scandium dioxide (C2/m, no. 12) (ε_[100] = +1.5%, uniaxial) was studied in HSE, where its calculated band-gap energy equals 5.23 eV.